cubic RhZrLiSi [#216] by PBEsol => reciprocal of the direction-averaged inverse hole effective mass 0.961 m_0, VRH shear modulus G 76.00 GPa, Young's modulus (Voigt–Reuss–Hill average) 196.1 GPa, second-order elastic constant C11 221.1 GPa, second-order elastic constant C12 123.2 GPa
monoclinic Ru3CuW [#8] by r2SCAN => average distance from the Cu site to its 12 nearest neighbors 2.691 Å
triclinic PtHfSe4 [#1] by B1WC => calculated band gap 1.1 eV
trigonal VMo2S4Se2 [#156] by PBEsol+DMFT => calculated band gap 0.0 eV
monoclinic ordered ZnSiSb0.5P0.5As [#5] by HSE06 (remark: doubtful: it includes the strain energy of another functional's geometry) => ΔH_f -0.2 eV per atom
tetragonal CrB, under an applied pressure of 15 GPa by LDA => DOS within ~0.2 eV of E_F 0.499 states/eV per atom
monoclinic Zn3LiKO4 [#8] by LDA => reciprocal of the direction-averaged inverse hole effective mass 1.067 m_0
trigonal Ga2B2As3Sb [#156] by HSE06 => second-order elastic constant C33 230.7 GPa, second-order elastic constant C44 44.71 GPa, Poisson's ratio ν_H in the Hill approximation 0.265, estimated Vickers hardness (empirical correlation) 7.033 GPa, polycrystalline longitudinal sound velocity 5.152 km/s, shear sound speed (polycrystalline) 2.914 km/s
ScGeBiTe4, freestanding sheet by mTASK => effective mass of electrons 0.58 m_0
rhombohedral Zr2LaNaO6 [#146], ε = -2.25% along [1-100], all other strain components zero by PBEsol => effective mass of electrons 1.29 m_0
EuAg [Pnma] by HSE12s => calculated band gap 0.0 eV
rhombohedral CdZnCaTeO6 [#146] by PBEsol => ΔH_f -1.7 eV per atom